{"compound": "tetragonal GeHf₅N₈", "space_group": "I4̄", "system": "(001)-plane biaxial strain: +1%", "method": "PET-OMat-S (machine-learned potential)", "volume [Å³ per atom]": 13.5}
{"compound": "Ga3AlP3Sb", "space_group": "P3m1", "system": "-3% biaxial strain in the (10-10) plane", "method": "DFT-PBEsol", "elastic strain energy [meV/atom]": 19.58, "average in-plane stress (tensile positive) [GPa]": -4.755}